With PBEsol, we obtain for CsFeI3 (P63/mmc) (spins ferromagnetic) a density of states within about 0.2 eV of the Fermi level of 1.131 states/eV per atom, a spin polarisation near the Fermi level of -99.95 % and a largest spin moment on one atom of 3.412 μB.